DFT results

Ga_Zn in CdHgZnS3 (cadmium mercury zinc sulfide) (P1) (site fraction 1/4) was studied in rev-vdW-DF2, where its lattice constant a equals 4.088 Å, its lattice constant b equals 6.495 Å, its c equals 10.19 Å, its average distance from the dopant site to its 4 nearest neighbors equals 2.341 Å and its relative variation of the volume per atom equals -0.372 %.

Neutral V_Ba (next to 9 Ba, 1 In and 3 Mg) in Ba-Mg-In compound Ba6Mg2In (Fmmm) (pure-element reservoirs, 27-atom supercell) was studied in BEEF-vdW (remark: doubtful: it includes the strain energy of another functional's geometry), where its formation energy E_f equals 1.5 eV.